formula & system & theory & remark & energy of solution of nitrogen from NH$_3$, releasing H$_2$O [eV per N] \\
\hline
unsupported 6-cation-layer Hf$_{0.5}$Zr$_{0.5}$O$_2$ (101) slab cleaved from the tetragonal P42/nmc phase & indexed on a 3.6 × 3.6 × 5.2 Å cell, Hf and Zr in alternate planes, with 2 H2O taken up on each face, doped with 2 N for O and 1 O vacancy per 45 Å² cell, dopants in the middle layers & one-shot HSE06 on r²SCAN+rVV10 orbitals and geometries & not checked against measurements & 2.455 \\